Crystal & System & Theory & Remark & Result \\
\hline
V_O with added N near the a-ZrO$_2$/a-SiO$_2$ interface & within non-crystalline ZrO$_2$, 0.3 Å from interface no. 1 & DFT-HSE06 & one site in one model; a lower structure may be missing; not checked against measurements & energy released on binding a free N atom, with the Fermi level at mid-gap of amorphous ZrO$_2$ 4.14 eV \\
V_O with added N near the a-SiO$_2$/a-InGaZnO$_4$ interface & within non-crystalline InGaZnO$_4$, 2.2 Å from interface no. 2 & HISS & one site in one model; the defect moves or rebonds away from this site; an unsure charge correction; a lower structure may be missing; includes a wider rearrangement of the stack; not checked against measurements & binding energy of N relative to a free N atom (positive if bound), charge state +2 before and after binding 2.05 eV \\